First-principles data

According to r²SCAN+SOC, tetragonal AuPt5 in P4/mmm has a density of states within about 0.4 eV of the Fermi energy of 1.167 states/eV per atom.
At the r²SCAN level, a Li_Na× center in tetragonal LiNaK2Te2 in P-4m2 (48-atom supercell) shows an average outward displacement of the defect's nearest neighbors of -0.135 Å and a maximum host-atom displacement of 0.137 Å.
According to HSE06, trigonal Al3CoRhRu in P3m1 has a density of states within about 0.2 eV of the Fermi energy of 0.179 states/eV per atom.
At the TPSS level, MgCd2SSe2 in Immm shows a calculated min. direct gap of 0.638 eV.
According to r²SCAN, an In_Ge center (site 1 of 2) in orthorhombic GeS2 in Fdd2 (site fraction 1/12) has a cell parameter a of 11.70 Å, a unit cell dimension b of 22.96 Å, a cell length c of 7.197 Å, an average bond length at the dopant site (4 nearest neighbors) of 2.472 Å and a relative change in mean atomic volume of -3.928 %.
At the vdW-DF-cx level, tetragonal In3Ni in P42/mnm (remark: doubtful: it includes the strain energy of another functional's geometry) shows a formation energy per atom of -0.01 eV/atom.
According to r²SCAN, a neutral O vacancy in Na2Pd3O4 in Immm (36-atom cell, from the pure elements) has a defect formation enthalpy ΔH_f of 3.08 eV.
At the PBEsol level, a Cd_Zn center in rhombohedral Ga2ZnAuSc4 in R-3m (site fraction 1/4) shows a substitution energy E_sub of 0.23 eV.
At the PBEsol level, the (11-20) surface of NaHgF3 in R3c (11.7 Å film) shows a calculated band gap of 1.97 eV.
According to SG4, a (110)-oriented orthorhombic Ga2CuAsSe2 surface in Cmc21 (film thickness 11.9 Å) (remark: doubtful: it includes the strain energy of another functional's geometry) has a surface energy γ of 0.32 J/m^2.
According to PBEsol, an As_Se center (site 2 of 2) in trigonal Pb3SSeTe in P3m1 (site fraction 1/6) has a calculated energy gap between occupied and unoccupied states of 0.000 eV.
At the r²SCAN level, VPd3 in Pm-3m shows a net magnetization of 0.35 μ_B/atom.
According to r²SCAN, a v_Ge× center (next to 5 Ge, 3 Mo and 2 W) in orthorhombic ordered W0.5Mo0.5Ge2 in Cmmm (36-atom supercell, elemental reference states) has a defect formation enthalpy ΔH_f of 1.50 eV.
According to PBEsol, tetragonal AgPd5Sc4 in P4/mmm has a bulk modulus K of 128 GPa.
At the SevenNet-l3i5 (machine-learned potential) level, a v_Mn× center (12-fold site) in cubic Mn4C in Pm-3m (40-atom supercell, C-rich conditions) shows a defect formation enthalpy ΔH_f of 0.72 eV.
According to LDA, a (110)-oriented tetragonal Ag2Au3 surface in P4/m (film thickness 9.0 Å) (remark: doubtful) has a density of states within about 0.2 eV of the Fermi energy of 0.328 states/eV per atom.
According to SevenNet-l3i5 (machine-learned potential), trigonal AlMoN2 in P3m1 has an elastic constant C44 of 39.12 GPa, a VRH Poisson's ratio of 0.379, a polycrystalline longitudinal sound velocity of 7.405 km/s, a transverse wave speed c_T in a polycrystalline solid of 3.273 km/s and a θ_D from the mean sound velocity of 486.7 K.
According to HSE06, a (0001)-oriented rhombohedral NiCo2Ta surface in R-3m (film thickness 6.2 Å) has a calculated band gap of 0.00 eV.
According to PBEsol, tetragonal Rh5Fe4Mg in P4/mmm has a cell volume per atom of 13.4 Å³/atom.
At the SCAN+rVV10 level, orthorhombic AgCuRu6Ti8 in Fmm2 shows a density of states within about 0.4 eV of the Fermi energy of 0.570 states/eV per atom.
According to r²SCAN, Ti substituting for Hf (11-fold site) in Hf2Ge in P-62m (1 in 18) has a density of states within about 0.4 eV of the Fermi energy of 0.470 states/eV per atom.
At the HSE06 level, a (110)-oriented orthorhombic CoIr3Si2 surface in Pmc21 (film thickness 3.5 Å) shows a calculated band gap of 0.00 eV.
According to PET-OMAD-S (machine-learned potential), an In_Rh× center in trigonal In3Rh2La3 in P31m (24-atom supercell, elemental reference states) has a defect formation enthalpy ΔH_f of 0.78 eV.
At the r²SCAN level, Pd substituting for In in In2Si2O7 in C2/m (1 in 6) shows a cell parameter a of 6.665 Å, a unit cell dimension b of 8.598 Å, a cell length c of 4.696 Å, an average bond length at the dopant site (6 nearest neighbors) of 2.134 Å and a relative change in mean atomic volume of -0.721 %.